Within ωB97X-D3(BJ), the product complex of the gas-phase ligand exchange In(CH3)3 + Al(N(CH3)2)3 → In(N(CH3)2)(CH3)2 + Al(N(CH3)2)2(CH3) (calculated as a singlet) is found to have an aluminum–carbon distance for the bond that the reaction forms of 1.97 Å and a Mayer bond order of the Al–C bond formed in the reaction of 1.19.